First-principles data

orthorhombic UInCuS3 (No. 63); r2SCAN; density 5.97 g/cm³; energy above competing phases 50 meV/atom; cohesive energy 4.55 eV/atom
Zr2Ta3C4Bi2 (P-3m1); PBEsol; density 11.59 g/cm³; energy above competing phases 40 meV/atom; states at Fermi level 0.33 per eV per atom
Rb2Ge2Se5 (P-43m); r²SCAN+rVV10; density 3.49 g/cm³; cohesive energy 3.35 eV/atom; vs observed: Rb2Ge2Se5 (phase not stated): density 4.04 g/cm³ (calculated from X-ray cell)
tetragonal Co2CeP2 (No. 139); r2SCAN; density 7.42 g/cm³; energy above competing phases -40 meV/atom; cohesive energy 5.06 eV/atom; states at Fermi level 0.20 per eV per atom
NiHf3O8 (P1); r2SCAN; density 9.19 g/cm³; cohesive energy 6.83 eV/atom
orthorhombic BeMgK2P2 (No. 72); r2SCAN; density 2.16 g/cm³; energy above competing phases 86 meV/atom; cohesive energy 2.95 eV/atom
tetragonal CuBa10B5N12 (No. 123); r2SCAN; density 4.93 g/cm³; energy above competing phases 32 meV/atom; cohesive energy 5.08 eV/atom
tetragonal Mn2GeS4 (No. 82); r2SCAN; density 3.37 g/cm³; energy above competing phases 18 meV/atom; cohesive energy 3.96 eV/atom; vs observed: Mn2GeS4 (olivine, Pnma): density 3.56 g/cm³ (pycnometry)